Calculated properties

formula	space group	system	functional	remark	result
VAt3	P63/mcm	-	r²SCAN+rVV10	-	magnitude of the V spin magnetic moment with spin-orbit coupling 2.28 μB; total spin magnetic moment with spin-orbit coupling 2.29 μB per formula unit
Mg2Ir3Sn	No. 166	-	r²SCAN	-	Ir atomic magnetic moment μ(Ir) 0.25 μB
Ag5ZnGa2	No. 71	-	r²SCAN	-	ħω_p 6.79 eV; √⟨v_F²⟩ 10.5 ×10⁵ m/s; figure of merit ρ0λ 11.7 ×10⁻¹⁶ Ω m²; min. plasma freq. 5.77 eV; highest plasma frequency ωp in any direction 7.37 eV; best-axis ρλ 10.1 ×10⁻¹⁶ Ω m²
TiPO4	No. 62	-	r²SCAN+U	-	saturation magnetisation μ_0M_s 0.16 T
NbW6Mo	No. 123	-	r²SCAN	-	nearest-neighbour W–Mo distance 2.75 Å; shortest W–W distance 2.75 Å; nearest-neighbour Nb–W distance 2.76 Å
Ba2RhNbO6	Fm-3m	-	r²SCAN	-	Pugh's ductility index (B/G) 1.78; P-wave velocity VP 6.59 km/s; transverse elastic wave velocity vt 3.74 km/s; average sound velocity 4.15 km/s; Debye characteristic temperature 522 K; minimal lattice thermal conductivity (k_min) 1.4 W/m·K
YTaPd6	P4/mmm	-	r²SCAN	-	position of the reflectivity dip 410 nm; reflectance at the local minimum of the reflection spectrum 54 %
Y5Sn2Si2	No. 64	-	r²SCAN	-	C11 148 GPa; C12 30.7 GPa; C13 30.2 GPa; C22 119 GPa; C23 33.3 GPa; C33 120 GPa
SrPt4Bi	No. 216	-	r²SCAN	-	ħω_p (intraband, unscreened) 3.11 eV; lowest plasmon energy 12.63 eV; negative of the ratio of the real to the imaginary part of the permittivity at 633 nm 0.31; solar absorptance αs (opaque) 39 %; visible transmittance T_vis at a film thickness of 10 nm 26 %; mean interband ε″ (800–2500 nm) 55
Nb4AuGaC2	No. 187	-	r²SCAN	-	C_abs/V of a small sphere in water (400–700 nm) 13 μm²/μm³; C_abs/V of a small sphere in water (700–1350 nm) 4.4 μm²/μm³
TlCrCl3	Pnma	-	r²SCAN+U+rVV10	-	principal EFG component Vzz at the Tl site -4.16 ×10²¹ V/m²; electric field gradient asymmetry η at the thallium nucleus 0.12; principal EFG component Vzz at the Cr site 8.73 ×10²¹ V/m²; electric field gradient asymmetry η at the chromium nucleus 0.07; absolute value of eQV_zz/h at the chromium nucleus 31.6 MHz; highest pure quadrupole resonance frequency of chromium 15.8 MHz
NaMgIrH4	P21/m	-	r²SCAN	-	effective mass of conduction electrons along a direction inclined 17° to the reciprocal lattice vector a* 0.51 mₑ; electron effective mass along b 0.55 mₑ; electron effective mass at 17° from the c axis 0.77 mₑ
BaCa2PdO5	No. 71	-	r²SCAN	-	avg. Bader vol. (Ba) 23.3 Å3; avg. Bader vol. (Ca) 11.8 Å3; avg. Bader vol. (Pd) 10.3 Å3; avg. Bader vol. (O) 13.6 Å3
NbMn2Pt	No. 123	-	r²SCAN	-	imaginary part of the interband dielectric function at 3 eV 20; imaginary part of the interband dielectric function at 5 eV 9.3
LiInSn2Cl6	No. 146	119Sn Mössbauer effect	r²SCAN+rVV10	-	average Mössbauer isomer shift (IS) referenced to CaSnO3 or SnO2 3.91 mm/s
Ca2LaScS4	P2/m	-	r²SCAN	-	ħω_p (intraband, unscreened) 3.89 eV; lowest bare plasma energy over all polarisations 3.22 eV; lowest plasmon energy 1.95 eV; transparency bandwidth above the plasmon resonance 0.00 eV; solar absorptance αs (opaque) 59 %; visible transmittance T_vis at a film thickness of 10 nm 83 %
Sr2PtZn4Ga3	P-4m2	-	r²SCAN	-	avg. Bader vol. (Sr) 18.8 Å3; avg. Bader vol. (Pt) 25.9 Å3; avg. Bader vol. (Zn) 17.9 Å3; avg. Bader vol. (Ga) 21.5 Å3
La5InSn3	No. 193	-	r²SCAN	-	In atomic magnetic moment μ(In) 0.13 μB; Sn atomic magnetic moment μ(Sn) -0.05 μB
AgGe2SiP4	Fmm2	-	r²SCAN	-	Ag 4d partial density of states at the Fermi level per eV per Ag atom 0.033; Ge 4s partial density of states at the Fermi level per eV per Ge atom 0.11; Ge 4p partial density of states at the Fermi level per eV per Ge atom 0.14; Si 3p partial density of states at the Fermi level per eV per Si atom 0.041; P 3p partial density of states at the Fermi level per eV per P atom 0.13
La6Fe2Cu	Immm	-	r²SCAN	-	formation enthalpy 0.08 eV per atom
NiPt3Te8	No. 12	-	r²SCAN+rVV10	-	average QTAIM charge of Ni 0.14 e; average QTAIM charge of Pt -0.45 e; average QTAIM charge of Te 0.15 e
V2Ir3Al	P4/mmm	-	r²SCAN	-	3d-projected electron count per V site in the occupied bands 3.8; band center ε_3d − EF of occupied V states -2.44 eV; 5d-projected electron count per Ir site in the occupied bands 8.0; band center ε_5d − EF of occupied Ir states -3.66 eV; 3p-projected electron count per Al site in the occupied bands 2.3; band center ε_3p − EF of occupied Al states -5.11 eV
SmCo2Al8	No. 55	-	r²SCAN	4f levels left out	computed band gap Eg 0.00 eV
KNpVCl6	P-31c	-	HSE06	-	maximum absolute local magnetic moment on Np (atomic-sphere integration) 3.70 μB; maximum absolute local magnetic moment on V (atomic-sphere integration) 2.50 μB